{"formula": "clean Ru(0001)", "case": "reaction Ru(EtCp)2 → C14H17Ru* + H* (by C-H scission; Ru(EtCp)2 = bis(ethylcyclopentadienyl)ruthenium) at a full inhibitor layer of (3-aminopropyl)triethoxysilane (bound by APTES → SiC9H22NO3* + ½ H2; 1.3 per nm²), 1.57 nm² supercell, gas pressure 10 Pa", "xc": "transition-state theory on rev-vdW-DF2//r²SCAN+rVV10", "remark": "not checked against measurements; the inhibitors move aside, over an unknown barrier; with estimated vibrations", "Arrhenius activation energy E_a with the adsorbed state as initial state, T = 250 °C [eV]": 0.52, "log10 of the rate constant from the adsorbed state in s⁻¹ at 250 °C": 7.8, "log10 k_r (reverse reaction, k_r in s⁻¹) at 250 °C": 4.9, "log10 of the reaction probability at 250 °C": -3.6}
{"formula": "amorphous SiO2 with 4.1 OH per 100 Å² of surface", "case": "reaction Mo(CO)6 → Mo(CO)5* + CO at a full inhibitor layer of (dimethylamino)dimethyl(octyl)silane (bound by SiMe2(nOct)(NMe2) + H* → SiC10H23* + C2H7N; 2.8 per nm²), 1.45 nm² supercell, gas pressure 10 Pa", "xc": "transition-state theory on rev-vdW-DF2//r²SCAN+rVV10", "remark": "not checked against measurements; a higher saddle may lie on the way; an unconfirmed saddle; one patch of a glass that a learned potential made; the slab has a lower form; with estimated vibrations", "Arrhenius activation energy E_a with the adsorbed state as initial state, T = 250 °C [eV]": 3.21, "log10 of the rate constant from the adsorbed state in s⁻¹ at 250 °C": -18.8, "log10 k_r (reverse reaction, k_r in s⁻¹) at 250 °C": 11.3, "log10 of the reaction probability at 250 °C": -30.0}
{"formula": "amorphous HfO2 with 6.7 OH per 100 Å² of surface", "case": "reaction O-H* + HfCl4 → O-HfCl3* + HCl at a full inhibitor layer of 1,2-ethanedithiol (bound by ethanedithiol + OH* → C2H5S2* + H2O; 3.3 per nm²), less one molecule per cell,, 1.19 nm² supercell, gas pressure 10 Pa", "xc": "transition-state theory on r²SCAN+rVV10", "remark": "not checked against measurements; an unconfirmed saddle; one patch of a glass that a learned potential made; with estimated vibrations", "Arrhenius activation energy E_a with the adsorbed state as initial state, T = 250 °C [eV]": 0.95, "log10(A / s⁻¹) for the reaction from the adsorbed state at 250 °C": 13.1, "log10 of the rate constant from the adsorbed state in s⁻¹ at 250 °C": 4.0, "log10 of the reaction probability at 250 °C": -1.2}
{"formula": "clean Cu(111)", "case": "reaction HfCp2Me2 → Hf(C5H5)2Me* + Me* (HfCp2Me2 = bis(cyclopentadienyl)dimethylhafnium) at a full inhibitor layer of 3-hexyne (bound by hexyne → C6H9* + ½ H2; 2.7 per nm²), 1.48 nm² supercell, gas pressure 10 Pa", "xc": "transition-state theory on optB88-vdW//r²SCAN+rVV10", "remark": "not checked against measurements; from a constrained structure, not a true saddle; the inhibitors move aside, over an unknown barrier; with estimated vibrations", "Arrhenius activation energy E_a with the adsorbed state as initial state, T = 250 °C [eV]": 1.57, "log10 of the rate constant from the adsorbed state in s⁻¹ at 250 °C": -3.1, "log10 of the forward turnover frequency in s⁻¹ at 250 °C, neglecting the reverse reaction": -10.7}